First-principles data

Formula  Symmetry  Case  Theory  Remark  E_f [eV]
Hf2ZrC3  P-3m1  neutral Zr vacancy, 24-atom cell, from the pure elements  SevenNet-l3i5 (machine-learned potential)  -  8.20
Pt4GeSi3  Pmn21  neutral Ge vacancy, 32-atom cell, from the pure elements  PET-OMat-S (machine-learned potential)  -  0.79
YSc₂InN₄  R3m  neutral V_{N} (next to 3 In and 3 Y), pure-element reservoirs, 32-atom supercell  DFT-PBE  -  1.86
alpha-PbO2-type zinc fluoride  -  neutral V_{Zn}, F-rich case, periodic cell with 24 atoms  SevenNet-0+D3(BJ) (machine-learned potential)  -  0.64
AlBAsSb  R3m  neutral V_{As}, pure-element reservoirs, 28-atom supercell  PET-OMat-S (machine-learned potential)  -  2.79
SiGe  Pmma  neutral V_{Ge}, Ge-rich case, periodic cell with 32 atoms  rSCAN  doubtful: it includes the strain energy of another functional's geometry  3.57
BaSr₂Ti₃O₉  P4/mmm  neutral Ba_{Sr}, pure-element reservoirs, 30-atom supercell  MACE-MPA-0 (machine-learned potential)  -  0.42
CuZnO₂  P3m1  neutral V_{O} (next to 1 Cu and 3 Zn), pure-element reservoirs, 36-atom supercell  DFT-PBEsol  -  2.79
Ge₁₃Si₃  Cm  neutral Hᵢ, Ge-rich case, periodic cell with 32 atoms  SevenNet-l3i5 (machine-learned potential)  -  0.77
Li₁₁Mg  P6̄m2  neutral V_{Li} (site 2 of 6), Li-rich case, periodic cell with 48 atoms  WC  doubtful: it includes the strain energy of another functional's geometry  0.49
2H-aluminum nitride  -  neutral Liᵢ, pure-element reservoirs, 48-atom supercell  PBEsol+D3(BJ)  doubtful: it includes the strain energy of another functional's geometry  3.56
FeNiB2  Amm2  neutral Fe vacancy, 24-atom cell, from the pure elements  DFT-PBEsol  -  1.86
Hf₃CN₂  I4/mmm  neutral N_{C}, pure-element reservoirs, 30-atom supercell  SevenNet-0 (machine-learned potential)  -  -1.47
α-gallium(III) oxide  -  neutral Liᵢ, O-rich case, periodic cell with 40 atoms  DFT-PBE  doubtful: it includes the strain energy of another functional's geometry  1.03
KLiBi2O6  R3  neutral Li interstitial, 30-atom cell, from the pure elements  DFT-PBE  doubtful: it includes the strain energy of another functional's geometry  -3.31
W3VS8  Pmm2  neutral S vacancy (site 4 of 4), 24-atom cell, from the pure elements  rev-vdW-DF2  doubtful: it includes the strain energy of another functional's geometry  3.46
Bi4SeS  P-3m1  neutral S vacancy, 36-atom cell, from the pure elements  vdW-DF2  doubtful: it includes the strain energy of another functional's geometry  0.87
γ-germanium nitride  Fd3̄m  neutral V_{Ge} (4-fold site), N-rich case, periodic cell with 28 atoms  DFT-PBE  doubtful: it includes the strain energy of another functional's geometry  8.23
strontium metasilicate  Pm3̄m  neutral Oᵢ, pure-element reservoirs, 40-atom supercell  DFT (r2SCAN)  -  3.25
Al4HfZrC5  R3m  neutral C vacancy (site 4 of 5), 33-atom cell, from the pure elements  DFT-PBE  -  0.48
Hg2SSe  P3m1  neutral Se vacancy, 36-atom cell, from the pure elements  DFT-PBE  -  1.85
scandium aluminate  R32  neutral V_{Al}, pure-element reservoirs, 40-atom supercell  DFT-PBEsol  -  11.91
NbPBr  P6̄m2  neutral V_{Nb} (next to 6 P), -0.75% biaxial (0001) strain, 24-atom supercell, elemental reference states  PET-OMAD-S (machine-learned potential)  doubtful: it includes the strain energy of another functional's geometry  2.63
ScInAlN₃  P3m1  neutral In_{Al}, pure-element reservoirs, 24-atom supercell  PW91  doubtful: it includes the strain energy of another functional's geometry  3.54
Hf₅N₅O₂  C2/m  neutral V_{Hf} (next to 5 N and 1 O), pure-element reservoirs, 36-atom supercell  DFT-PBE  -  5.83
NiCu₂Al  F4̄3m  neutral V_{Cu} (next to 4 Cu and 4 Ni), pure-element reservoirs, 32-atom supercell  DFT-PBEsol  -  1.32
TiMoS₂Te₂  P3m1  neutral Ti_{Mo}, pure-element reservoirs, 24-atom supercell  PET-MAD-S 1.6 (machine-learned potential)  doubtful: it includes the strain energy of another functional's geometry  -1.43
In₂PAs  P4̄m2  neutral Asᵢ, pure-element reservoirs, 32-atom supercell  PET-OMat-S (machine-learned potential)  -  2.44
Hf₂ZrTi₂N₅  C2/m  neutral V_{N} (next to 3 Hf, 2 Ti and 1 Zr), pure-element reservoirs, 30-atom supercell  DFT (r2SCAN)  doubtful  3.55
tantalum carbide  P6₃mc  neutral Cᵢ, C-rich case, periodic cell with 32 atoms  DFT-PBEsol  -  1.81
HfZr2TiN4  P4/mmm  neutral Zr vacancy, 32-atom cell, from the pure elements  DFT-PBE  -  3.15
NbSiC₂  P3m1  neutral V_{Nb} (site 1 of 3), pure-element reservoirs, 48-atom supercell  DFT (r2SCAN)  doubtful: it includes the strain energy of another functional's geometry  4.05